Compound & Symmetry & System & Method & Remark & Result & experimental value \\
\hline
InGaSbAs & P3m1 & - & PBEsol & - & mass density 5.566 g/cm3; average nearest-neighbor distance 2.599 Å; cell parameter a 4.294 Å; unit cell dimension c 21.37 Å; ⟨d⟩ from the Sb site to its 4 NNs 2.704 Å & - \\
Heusler VCo2Al & - & - & PBEsol & - & mass density 7.077 g/cm3; average nearest-neighbor distance 2.462 Å; cell parameter a 5.685 Å; ⟨d⟩ from the Co site to its 8 NNs 2.462 Å & a = 5.772 Å (L2_1) \\
CaF2-type cobalt disilicide & - & -3% [110] uniaxial strain & LDA & - & mass density 5.255 g/cm3; average nearest-neighbor distance 2.271 Å; shortest Co–neighbor distance in the first coordination shell 2.271 Å; d_max from Co to its first coordination shell 2.286 Å; average strain perpendicular to the loading direction 1.122 % & unstrained CoSi2 (C1, Fm-3m): density 4.98 g/cm³ \\
VZr & Pm-3m & - & PBEsol & not the ground state & mass density 6.646 g/cm3; average nearest-neighbor distance 2.847 Å; cell parameter a 3.287 Å; ⟨d⟩ from the Zr site to its 8 NNs 2.847 Å & - \\
zinc tin nitride & P3m1 & - & PBEsol & - & mass density 6.510 g/cm3; average nearest-neighbor distance 2.039 Å; cell parameter a 3.381 Å; unit cell dimension c 5.464 Å; first-shell ⟨d⟩ at the Sn site 2.022 Å & - \\
AgAl3 & C2/m & initial structure: C2/m & PBE & - & mass density 4.668 g/cm3; average nearest-neighbor distance 2.841 Å; cell parameter a 18.86 Å; b lattice parameter 2.882 Å; unit cell dimension c 4.959 Å; conventional unit cell angle β 94.77 degrees & - \\
In2AlP3 & P3m1 & - & PBEsol & - & mass density 4.090 g/cm3; average nearest-neighbor distance 2.450 Å; cell parameter a 4.058 Å; unit cell dimension c 9.949 Å; ⟨d⟩ from the P site to its 4 NNs 2.487 Å & - \\
HfSi7C8 & P3m1 & - & PBEsol & - & mass density 4.463 g/cm3; average nearest-neighbor distance 1.906 Å; cell parameter a 3.123 Å; unit cell dimension c 20.75 Å; ⟨d⟩ from the Hf site to its 4 NNs 2.096 Å & - \\